Calculations on Al₂Se₅ (space group I4/m, #87) with PET-OMAD-S (machine-learned potential) yield a formation energy per atom of -0.56 eV/atom.
Calculations on CsAuTeSe₂ (space group C2/c, #15) with r2SCAN yield a formation energy per atom of -0.58 eV/atom.
With r2SCAN+rVV10, we obtain for CrGa2O4 (space group P-3m1) a formation energy per atom of -1.98 eV/atom.
Calculations on Pb6S3SeTe2 (space group C2/m) with optB86b-vdW (remark: doubtful: it includes the strain energy of another functional's geometry) yield a formation energy per atom of -0.55 eV/atom.
Calculations on MgCdSnSeS2 (space group Cm) with HSE06 yield a formation energy per atom of -0.80 eV/atom.
Calculations on TaTiHf₃NbSi₄ (space group Pm, #6) with r2SCAN yield a formation energy per atom of -0.82 eV/atom.
With PBEsol, we obtain for WAu₃ (space group Pmmm, #47) a formation energy per atom of 0.31 eV/atom.
With mBEEF, we obtain for Li₃Sr₃P₂Sb (space group P6̄2m, #189) a formation energy per atom of -1.07 eV/atom.
Calculations on ordered In₀.₂Al₀.₈Sb (space group Imm2, #44) with HSE06 (remark: doubtful: it includes the strain energy of another functional's geometry) yield a formation energy per atom of -0.27 eV/atom.
Calculations on Zn₆S₃Se₂Te (space group P4̄m2, #115) with BEEF-vdW yield a formation energy per atom of -0.73 eV/atom.
With N12, we obtain for CdHgSeTe (space group Pm, #6) a formation energy per atom of -0.30 eV/atom.
Calculations on ordered Al₀.₂₅In₀.₇₅Te (space group I422, #97) with PBEsol yield a formation energy per atom of -0.14 eV/atom.
Calculations on SnGeO3 (space group R3m) with BEEF-vdW yield a formation energy per atom of -1.29 eV/atom.
Calculations on Li₂Ga₂SeTe₃ (space group C2, #5) with SevenNet-l3i5 (machine-learned potential) yield a formation energy per atom of -0.71 eV/atom.
Calculations on Li₃SbSe₂S₂ (space group Fmm2, #42) with PET-OMat-S+D3(BJ) (machine-learned potential) yield a formation energy per atom of -0.86 eV/atom.
Calculations on HfThSi₂O₈ (space group I4̄m2, #119) with MS1 yield a formation energy per atom of -3.31 eV/atom.
With LDA+SOC, we obtain for Ti₆AgAl (space group P6̄m2, #187) (remark: doubtful: it includes the strain energy of another functional's geometry) a formation energy per atom of -0.09 eV/atom.
Calculations on Hf₂TaTiN₂ (space group Amm2, #38) with HSE06 (remark: doubtful: it includes the strain energy of another functional's geometry) yield a formation energy per atom of -1.22 eV/atom.
With PET-OMat-S (machine-learned potential), we obtain for Ta2Nb7 (space group C2/m) a formation energy per atom of 0.00 eV/atom.
Calculations on ordered HgSe₀.₇₅Te₀.₂₅ (space group R3m, #160) with r2SCAN+SOC (remark: doubtful: it includes the strain energy of another functional's geometry) yield a formation energy per atom of -0.26 eV/atom.
With SCAN+rVV10, we obtain for ScRhS (space group F4̄3m, #216) a formation energy per atom of -1.17 eV/atom.
With PBEsol, we obtain for Sr₄SnPbO₈ (space group C2/m, #12) a formation energy per atom of -2.28 eV/atom.
With vdW-DF2, we obtain for CaCu (space group R-3m) a formation energy per atom of -0.23 eV/atom.
With r2SCAN, we obtain for ZnZrO₃ (space group Pnma, #62) a formation energy per atom of -2.76 eV/atom.